Calculated properties

crystal	space group	functional	elastic constant C11 [GPa]	elastic constant C12 [GPa]	elastic constant C13 [GPa]	elastic constant C33 [GPa]	elastic constant C44 [GPa]	elastic constant C14 [GPa]
Ca1 S1 Se1 Y1	R3m	DFT (r2SCAN)	133	34.9	49.4	118	61.6	20.5